We ran ωB97M-V//PBE0-D3(BJ) on the gas-phase reaction Mo(iPrCp)2H2 → Mo(iPrCp)2H + H (remark: not checked against measurements) and found that its bond dissociation enthalpy at 298 K is 276.3 kJ/mol, its Gibbs energy of reaction at 298 K and 1 bar is 239 kJ/mol, its Gibbs energy of reaction at 500 K and 1 bar is 214 kJ/mol and its Gibbs energy of reaction at 700 K and 1 bar is 188 kJ/mol.
When the removal of one surface atom as MoF6(g) on F/Mo(110) with 14.3 F atoms nm⁻² adsorbed on the originally clean surface (cell area 0.84 nm²) is calculated with r2SCAN+rVV10 (remark: not checked against measurements; an upper bound), the removal energy (at the easiest site found, with any ligands taken from the surface) is 8.39 eV.
We ran PBE0-D3(BJ)//ωB97X-D3(BJ) on the dissociative (e,2e) reaction of gas-phase MoH2F4 leading to atomic F and rearranged MoH2F3⁺ (remark: not checked against measurements) and found that its thermochemical threshold energy at 0 K is 12.31 eV.
When aqueous [Ga(H2PO4)(H2O)5]²⁺ (octahedral, singlet, ligand bound by 1 phosphoryl O, protonated at phosphoryl O ×2; ligand, in any protonation state: phosphate) is calculated with ωB97M-V/SMD//B3LYP-D4 with no outer waters, the intrinsic atomic orbital charge on Ga is 1.40 e, the intrinsic atomic orbital charge on the H2PO4 ligand is -0.54 e, the mean intrinsic atomic orbital charge per water ligand is 0.23 e and the intrinsic atomic orbital charge on the most positive H is 0.455 e.
When the gas-phase ion-pair formation e⁻ + Ga(NMe3) → Ga⁻ + NMe3⁺ + e⁻ is calculated with B2GP-PLYP-D3(BJ)//ωB97X-D3(BJ) (remark: not checked against measurements; an atom's spin-orbit lowering may be too small), the thermochemical threshold energy at 0 K is 8.09 eV.
We ran transition-state theory on rev-vdW-DF2 with r2SCAN+rVV10's prefactor on a single Cu adatom on graphene under 3% of biaxial tension (remark: the same calculation in r2SCAN+rVV10 missed its lab check on barriers; only a scale, as the barrier is under 3 kT) and found that its rate per path of hopping in the easiest direction (25 °C) is 1.7e+12 s⁻¹, its rate per path of hopping in the easiest direction (100 °C) is 1.8e+12 s⁻¹, its rate per path of hopping in the easiest direction (250 °C) is 1.8e+12 s⁻¹ and its rate per path of hopping in the easiest direction (400 °C) is 1.8e+12 s⁻¹.
When the reaction O-H* + MoCl5 → O-MoCl4* + HCl on hydroxylated α-cristobalite SiO2(101) (4.9 single silanols/nm²) (supercell area of 1.63 nm²) is calculated with r2SCAN+rVV10 (remark: this method missed its lab check on barriers; a higher saddle may lie on the way), the transition-state energy (relative to the separated reactants) is -0.99 eV.
We ran r2SCAN on r2SCAN+rVV10 geometries on a C atom (in C8H8O2Ru; bonded to O and Ru; one of 2 alike) of the adsorbed product of the step Ru(chd)(CO)3 → Ru(chd)(CO)2* + CO (chd = 1,3-cyclohexadiene) on hydroxylated monoclinic HfO2(-111) surface (2.3 terminal OH/nm², 2.3 bridging OH/nm²) (θ = 0.76 nm⁻²) (remark: the product may have lower forms) and found that its Bader charge of C (ground state) is 0.95 e, its Bader charge of C (with the core hole, counting its charge) is 0.38 e, its adsorbate's gain of Bader electrons with the core hole (which overstates the charge transfer) is 0.15 and its range of the initial-state C 1s shifts over the like atoms (highest less lowest) is 0.22 eV.
When transfer of CH2CHCH from adsorbed Co(CH2CHCH) to the Co(0001) surface, leaving a Co adatom is calculated with optB88-vdW//rev-vdW-DF2 (remark: the same calculation in rev-vdW-DF2 missed its lab check; the saddle has no imaginary mode on a rigid slab), the activation barrier from the adsorbed reactant is 0.07 eV.
When a free-standing 1.18 nm thick (111) film of cubic scandium trialuminide (space group No. 221) (5 atomic layers thick, [1-21] transport direction, T = 300 K) is calculated with PBEsol on rescaled r2SCAN geometries (remark: not checked against measurements), the ballistic conductance per width (Fermi level shifted by -0.2 eV) is 6.50 G₀/nm, the ballistic conductance per width (Fermi level shifted by -0.1 eV) is 5.14 G₀/nm, the ballistic conductance per width (Fermi level shifted by +0.1 eV) is 5.94 G₀/nm and the ballistic conductance per width (Fermi level shifted by +0.2 eV) is 6.38 G₀/nm.
When gold at a substitutional site in c-elemental silicon (charge +1, spin 1, about Cs symmetry, nucleus: Si with 4 Si at 2.34 to 2.37 Å, 3.92 Å from the atom with the most spin) is calculated with r2SCAN on HSE06 geometries (remark: the ground state is unsure; the isotropic part lacks core polarization), the isotropic ²⁹Si hyperfine coupling a is -7.01 MHz and the axial ²⁹Si hyperfine coupling b (A∥ = a + 2b) is -1.96 MHz.
When the gas-phase reaction RuCpCl(CO)2 → RuCp(CO)2 + Cl is calculated with a collision-limit estimate on CCSD(T)//PBE0-D3(BJ) (remark: not checked against measurements), the log10 of an upper bound on the high-pressure rate constant in s⁻¹ (200 °C) is -18.5, the log10 of an upper bound on the high-pressure rate constant in s⁻¹ (300 °C) is -12.3 and the log10 of an upper bound on the high-pressure rate constant in s⁻¹ (400 °C) is -8.0.
We ran transition-state theory on rev-vdW-DF2//r2SCAN+rVV10 (no better than guessing on published processes) on the initial uptake of bis(cyclopentadienyl)dihydridomolybdenum with no inhibitor on a-MoO3 (4.1 OH/nm², model of Mo native oxide) vs. a-SiO2 (4.1 OH/nm²) (precursor partial pressure 10 Pa) (remark: this method missed its lab check on sticking probabilities; first steps on ideal surfaces, not a film's selectivity; one patch of a glass that a learned potential made; the limits are for a further step that takes 1 s or no time; the slab has a lower form; this approach missed its lab check on selectivity; uptake on SiO2 may be too high; uptake on oxidised Mo is rough) and found that its lower limit of log10 of the uptake rate on oxidised Mo over that on SiO2 (150 °C) is -5.1, its lower limit of log10 of the uptake rate on oxidised Mo over that on SiO2 (250 °C) is -6.7, its lower limit of log10 of the uptake rate on oxidised Mo over that on SiO2 (350 °C) is -5.8, its upper limit of log10 of the uptake rate on oxidised Mo over that on SiO2 (150 °C) is 7.5, its upper limit of log10 of the uptake rate on oxidised Mo over that on SiO2 (250 °C) is 6.9 and its upper limit of log10 of the uptake rate on oxidised Mo over that on SiO2 (350 °C) is 6.3.
We ran r2SCAN with HSE06 band edges on zinc at an interstitial site in ferroelectric LN (remark: a lower state may be missing; a further charge may be stable) and found that its lowest stable charge is 0.00 e.
When a gold substitutional on magnesium in rock salt magnesia (q = -1) is calculated with r2SCAN, the displacement of Au from the lattice site is 0.00 Å.
When charge-compensated Al/Ti co-doped polar orthorhombic HfO2 (Pca2_1) with Al on 12.5% and Ti on 6.25% of cation sites and vacancies on 3.12% of O sites (zero stress, single Hf26Al4Ti2O62 SQS, single domain, axis 1 ∥ long axis, axis 3 ∥ P (fluorite reference)) is calculated with r2SCAN+rVV10 (remark: not checked against measurements; the polar phase is strongly distorted), the elastic constant C11 is 265 GPa, the elastic constant C22 is 378 GPa, the elastic constant C33 is 359 GPa, the elastic constant C23 is 124 GPa, the elastic constant C13 is 65 GPa and the elastic constant C12 is 119 GPa.